First-principles data

- monoclinic Ir<sub>6</sub>Pt (space group C2/m): optB86b-vdW density of states N(E) averaged over approximately E<sub>F</sub> ± 0.2 eV 0.984 states/eV per atom
- monoclinic Mn<sub>2</sub>TaS<sub>4</sub> (space group C2/m): SevenNet-0 (machine-learned potential) bulk modulus K 88 GPa
- Sn<sub>4</sub>Se<sub>3</sub>Te, 2D sheet, ε<sub>biax</sub> = +2.25% in plane: MACE-MPA-0 (machine-learned potential) elastic strain energy 6.927 meV per atom, avg. in-plane σ<sub>2D</sub> (tension > 0) 0.961 N/m
- Na2TlNbO4 (space group I-42m): HSE06 calculated energy band gap 4.6 eV